YCu2Al5 (Immm) was studied in DFT-r2SCAN, where its magnetic moment per atom equals 0.00 μ_B/atom.

Within DFT-r2SCAN, BaCu9Sn4 (I4/mcm) is found to have a magnetic moment per atom of 0.00 μ_B/atom.

SrMn2(PO4)2 (P-1) was studied in r²SCAN+U, where its magnetic moment per atom equals 0.00 μ_B/atom.

Within r²SCANh, ordered Ba0.0625Sr0.9375GeO3 (Fm-3m) is found to have a magnetic moment per atom of 0.00 μ_B/atom.

Within DFT-r2SCAN, K24Ag7MgF48 (P-1) (remark: the magnetic order is undecided) is found to have a magnetic moment per atom of 0.16 μ_B/atom.

Within optB86b-vdW, Ba2PtGa (R3m) is found to have a magnetic moment per atom of 0.00 μ_B/atom.

Within r²SCAN+rVV10, ordered As2Te1.5Se1.5 (Cm) is found to have a magnetic moment per atom of 0.00 μ_B/atom.

ZnBeSe2 (I-42d) was studied in B3LYP, where its magnetic moment per atom equals 0.00 μ_B/atom.

ordered CuGa0.5Al0.5SeS (C2) was studied in DFT-r2SCAN, where its magnetic moment per atom equals 0.00 μ_B/atom.

Within r²SCAN+rVV10, Sr2SiS4 (P21/m) is found to have a magnetic moment per atom of 0.00 μ_B/atom.

Within vdW-DF3-opt2, Ta2NbSe2S4 (Cm) is found to have a magnetic moment per atom of 0.00 μ_B/atom.

Within DFT-r2SCAN, Zr2H3 (P42/mcm) is found to have a magnetic moment per atom of 0.00 μ_B/atom.

RbKMn2Ga4(PO4)6·4H2O (C2) was studied in r²SCAN+U (remark: the magnetic order is undecided), where its magnetic moment per atom equals 0.20 μ_B/atom.

Within DFT-r2SCAN, Tl3NbO4 (Imm2) is found to have a magnetic moment per atom of 0.00 μ_B/atom.

NaPd2Te3 (P-3m1) was studied in r²SCAN+rVV10, where its magnetic moment per atom equals 0.00 μ_B/atom.

Within DFT-r2SCAN, O-Ti2NbAl is found to have a magnetic moment per atom of 0.00 μ_B/atom.

VMo2 (C2/m) was studied in DFT-r2SCAN, where its magnetic moment per atom equals 0.00 μ_B/atom.

Ba8Sr8Ca7MgMo8O48 (F-43m) was studied in DFT-r2SCAN, where its magnetic moment per atom equals 0.00 μ_B/atom.

Within DFT-r2SCAN, Ra3Sn2O7 (I4/mmm) is found to have a magnetic moment per atom of 0.00 μ_B/atom.

La4Bi3Te (I4/mmm) was studied in r²SCAN+rVV10, where its magnetic moment per atom equals 0.00 μ_B/atom.

Within DFT-r2SCAN, SrLa2Fe6Si6 (I4/mmm) is found to have a magnetic moment per atom of 0.00 μ_B/atom.

ErInF6 (Fm-3m) was studied in r²SCAN+rVV10 (remark: 4f moments left out), where its magnetic moment per atom equals 0.00 μ_B/atom.

Within DFT-r2SCAN, GdCuPb (P63/mmc) is found to have a magnetic moment per atom of 0.00 μ_B/atom.

NiOs2O6 (P321) was studied in DFT-r2SCAN, where its magnetic moment per atom equals 0.08 μ_B/atom.